Calculated properties

Q: What does DD-r2SCAN give for Co_Y in cubic O₃Y₂ (Y site, CN = 6 (O), d_avg = 2.28 Å, M = 4 μB (q = 0), 3 μB (q = -1))?
A: The (0/-1) CTL above the VBM is 2.68 eV and the (0/-1) CTL below the CBM is 4.14 eV.

Task: estimate the r2SCAN+rVV10 on r2SCAN geometries result for an extra Y atom in amorphous SiOₓ with x = 1.5 (mean over cells' lowest sites) (remark: not checked against measurements; the glass is a bond-switching model).
Answer: (+3/+1) CTL above the VBM 0.24 eV and (+1/0) CTL above the VBM 2.07 eV